First-principles data

a learned potential, on a structure that it relaxed and DFT didn't predicts that TiIrGe (space group Pnma, no. 62) (partner: Ru(0001), face: (1 0 0)) has a ML force field W_adh for the interface with Ru(0001) (MLFF-optimised structure, not re-optimised by DFT) of 3.83 J/m2, a wetting ratio with Ru(0001) from a machine-learned potential (structure relaxed with that potential, not with DFT) of 0.588 and an interface energy with Ru(0001) from a machine-learned potential (structure relaxed with that potential, not DFT) of 1.75 J/m2.